a single germanium atom on the (110) face of rhodium was studied in DFT (PBEsol), where its distance to the closest Rh atom at the transition state for the easiest surface hop equals 2.33 Å, its Δz from the clean surface's topmost atom, at the saddle point of the hop with the lowest activation energy equals 1.14 Å, its Bader charge at the saddle point of the lowest-barrier hop equals 0.39 e and its adatom local spin magnetic moment, magnitude, by Hirshfeld analysis at the saddle of the minimum-barrier hop equals 0.00 Bohr magnetons.